First-principles data

Within rev-vdW-DF2, gaseous GaC7H14N3, the monomer of Ga2(C5H8N3)2(Me)4 (C5H8N3 has SMILES C1CN2CC[N-]C2=N1) (from the crystal with space group P-1, 2 formula units per primitive cell, hypothetical packing copied from the Al analogue, an ordered model of a disordered crystal) is found to have a dipole moment μ of 2.78 D.